Computed values

DD-PBE0 on HSE06 geometries predicts that a Mn-for-Ga substitution (MnGa) in zinc-blende gallium phosphide (charge 0, spin 2, about C3v symmetry, nucleus: Ga with 4 P at 2.36 to 2.37 Å, 3.86 Å from the atom with the most spin, mean of 3 alike) (remark: the isotropic part lacks core polarization) has an isotropic ⁶⁹Ga hyperfine coupling a of 20.4 MHz and an axial ⁶⁹Ga hyperfine coupling b (A∥ = a + 2b) of 0.83 MHz.